Simulation summary

Formula  System  Theory  Remark  Result
W in place of one Si atom 2.6 Å below the Si/Ti-terminated Ti5Si3(0001) surface  -  r2SCAN+rVV10 on rescaled rev-vdW-DF2 geometries  the same calculation in rev-vdW-DF2 missed its lab check on pure metals; the slab may have a lower magnetic state  substitution energy (W taken from solid W, Si returned to solid Si) 3.07 eV
Zn_Ti in a-Ti₃₅Al₁₅N₅₀  averaged over sites  PBEsol on r2SCAN geometries  not checked against measurements; a learned potential made the glass  substitution energy (against bulk Zn and bulk Ti) 2.87 eV
Sc_Co in CoSi(100) (Co/Si-terminated, site depth 4.3 Å)  -  RPBE on rescaled rev-vdW-DF2 geometries  the same calculation in rev-vdW-DF2 missed its lab check on pure metals; the clean slab may be magnetic  substitution energy (Sc taken from solid Sc, Co returned to ferromagnetic solid Co) 2.10 eV
Zr_Ru in RuAl(110) (Al/Ru-terminated, site depth 2.1 Å)  -  BEEF-vdW on rescaled rev-vdW-DF2 geometries  the same calculation in rev-vdW-DF2 missed its lab check on pure metals  substitution energy (Zr taken from solid Zr, Ru returned to solid Ru) -0.48 eV; segregation energy (from the like site 4.2 Å deep, negative if this site is favored) -0.83 eV
Mg in place of one Sc atom 4.8 Å below the Sc-terminated ScSi(010) surface  axes c < a < b  rev-vdW-DF2  this method missed its lab check on pure metals; run without spin, though it may be magnetic  substitution energy (Mg taken from solid Mg, Sc returned to solid Sc) 1.74 eV
Pd_Ir in IrSi(011) (Si-terminated, site depth 0.8 Å)  b < a < c setting  BEEF-vdW on rescaled rev-vdW-DF2 geometries  the same calculation in rev-vdW-DF2 missed its lab check on pure metals  substitution energy (Pd taken from solid Pd, Ir returned to solid Ir) -0.20 eV; segregation energy (from the like site 3.5 Å deep, negative if this site is favored) -0.24 eV
Sn in place of one Si atom in the top plane of the Si-terminated ZrSi2(021) surface  axes c < a < b  RPBE on rescaled rev-vdW-DF2 geometries  the same calculation in rev-vdW-DF2 missed its lab check on pure metals  substitution energy (Sn taken from solid α-Sn, Si returned to solid Si) -0.15 eV; segregation energy (from the like site 5.6 Å deep, negative if this site is favored) -1.58 eV
γ-TiAl(110) slab with one Ir-for-Al substitution in the top atomic layer of its Al-terminated surface  4-atom cell indexing  BEEF-vdW on rescaled rev-vdW-DF2 geometries  the same calculation in rev-vdW-DF2 missed its lab check on pure metals  substitution energy (Ir taken from solid Ir, Al returned to solid Al) -0.63 eV; segregation energy (from the like site 5.5 Å deep, negative if this site is favored) 0.29 eV